* ZrCoCu2 [I4/mmm], (100) surface, 5.4 Å film: HSE06 calculated Eg 0.00 eV
* triclinic Pd₅Au₄Ag₂ (100) surface [P1̄, No. 2], slab thickness = 14.3 Å: r2SCAN+SOC (remark: doubtful: it includes the strain energy of another functional's geometry) surface energy per unit area 1.60 J m-2
* orthorhombic plumbic oxide (PbO₂) [Pnma, No. 62]: HSE06 (remark: doubtful: the average over energy may be far from the value at the Fermi level itself, and can even change the other way) near-Fermi-level density of states (DOS, window half-width ≈ 0.4 eV) 0.108 states/eV per atom
* HfW2RuO8 [Cmm2]: r²SCAN near-Fermi-level density of states (DOS, window half-width ≈ 0.4 eV) 0.325 states/eV per atom
* trigonal LaZrPd₂Sb₂ (112̄0) surface [P3̄m1, No. 164], slab thickness = 9.1 Å: GGA-PBEsol near-Fermi-level density of states (DOS, window half-width ≈ 0.2 eV) 0.741 states/eV per atom
* monoclinic La₃Zn₈In₃ [C2/m, No. 12]: r2SCAN+SOC near-Fermi-level density of states (DOS, window half-width ≈ 0.4 eV) 0.483 states/eV per atom
* PtInF6 [C2/m], sheet, 2 layers: r2SCAN+rVV10 vacuum work function 6.40 eV
* tetragonal Pt₂CuZn (100) surface [I4/mmm, No. 139], slab thickness = 4.0 Å: r2SCAN+SOC calculated Eg 0.00 eV
* tetragonal Rh₂PtIn (100) surface [I4/mmm, No. 139], slab thickness = 4.0 Å: PET-OMAD-S (machine-learned potential) surface energy per unit area 1.70 J m-2
* orthorhombic CoPt₂Ni [Pmm2, No. 25]: EAM (force field) Voigt–Reuss–Hill shear modulus 55.85 GPa, Young's modulus (Voigt–Reuss–Hill average) 154.4 GPa, Poisson's ratio (Hill) 0.382, longitudinal acoustic velocity (polycrystalline average) 4.220 km/s, S-wave velocity of the polycrystalline material 1.842 km/s, elastic-constant Debye temperature TD 264.7 K
* orthorhombic K₂CuVSe₄ (100) surface [Fddd, No. 70], slab thickness = 5.5 Å: GGA-PBEsol valence band maximum below the vacuum level 3.94 eV
* WSTe, neutral vacant W site (12-fold site) in a sheet, 36 atoms per supercell: GGA-PBEsol valence band maximum below the vacuum level 4.80 eV
* cubic americium(IV) oxide (AmO₂) [Fm3̄m, No. 225]: vdW-DF-cx+U (remark: doubtful) near-Fermi-level density of states (DOS, window half-width ≈ 0.4 eV) 0.539 states/eV per atom, spin polarisation near the Fermi level 100 %
* tetragonal WCo₂Al (110) surface [P4/mmm, No. 123], slab thickness = 3.8 Å: SOGGA vacuum work function 4.61 eV
* Hf2RuAu6 [C2/m]: PET-OMat-S (machine-learned potential) bulk elastic modulus 148 GPa
* orthorhombic Cd₃HgSe₂Te₂ [Cmm2, No. 35], Te-site As, 1 out of 8: MACE-MPA-0 (machine-learned potential) substitutional energy 0.82 eV